DFT results

WAu5Pd2 (Fmmm) by PBEsol → volume 16.1 A^3/atom
infinite-layer SrCuO₂ by MS-B86bl → density of states within about 0.2 eV of the Fermi energy 0.177 states/eV per atom, ⟨v_F⟩ 6.896 10⁵ m/s